DFT results

Si(111), with one H on each top Si atom, after adsorbing 3.5 HCl per nm², reaction HCl(g) → HCl(surface, split or whole), 1.15 nm² cell / RPA@PBEsol//r2SCAN+rVV10 (remark: r2SCAN+rVV10 missed its lab check on metals; a rebuilt layer, which a real surface needn't reach) / mean reaction energy (from zero up to this coverage) -0.56 eV
initially clean monoclinic HfO2(-111) with 3.1 O per nm² each replaced by 2 F, reaction O(surface) + F2(g) → 2 F(surface) + 1/2 O2(g), 1.31 nm² slab cell / r2SCAN+rVV10 (remark: not checked against measurements) / mean reaction energy (from zero up to this coverage) -5.53 eV
N-adsorbed Cu(110) (θ = 16.7 N/nm², initially adsorbate-free surface), reaction N(g) → N(surface), 0.72 nm² slab cell / r2SCAN+rVV10 (remark: this method missed its lab check; a rebuilt layer, which a real surface needn't reach; the slab may be too thin) / mean reaction energy (from zero up to this coverage) -4.05 eV
β-Si3N4(0001) with 6.0 OH and 6.0 NH per nm², after replacing 0.7 OH per nm² by Cl, reaction OH(surface) + 1/2 Cl2(g) → Cl(surface) + 1/2 O2(g) + 1/2 H2(g), 1.50 nm² cell / HSE06//r2SCAN+rVV10 (remark: not checked against measurements; the starting surface has a lower form) / mean reaction energy (from zero up to this coverage) 1.96 eV
rearranged variant of OH/a-SiO2 after 0.7 F-for-OH substitutions per nm², reaction OH(surface) + HF(g) → F(surface) + H2O(g), 1.45 nm² slab cell / r2SCAN+rVV10 (remark: not checked against measurements; one patch of a glass that a learned potential made) / mean reaction energy (from zero up to this coverage) -0.38 eV
S-adsorbed Al(111) (θ = 3.6 S/nm², initially adsorbate-free surface), reaction 1/2 S2(g) → S(surface), 0.83 nm² slab cell / RPBE//r2SCAN+rVV10 (remark: r2SCAN+rVV10 missed its lab check) / mean reaction energy (from zero up to this coverage) -2.20 eV / mean reaction energy (from 1.2 per nm² up to this coverage) -2.20 eV
Cl-adsorbed AlN(10-10) (θ = 6.5 Cl/nm², initially adsorbate-free surface), reaction Cl(g) → Cl(surface), 0.93 nm² slab cell / RPBE//r2SCAN+rVV10 (remark: not checked against measurements; a rebuilt layer, which a real surface needn't reach) / mean reaction energy (from zero up to this coverage) -3.18 eV
fluorinated α-Al2O3(0001) (15.3 bridging F/nm²) after adsorption of 0.7 HF/nm², reaction HF(g) → HF(surface, split or whole), 1.37 nm² slab cell / rev-vdW-DF2//r2SCAN+rVV10 (remark: not checked against measurements) / mean reaction energy (from zero up to this coverage) -0.12 eV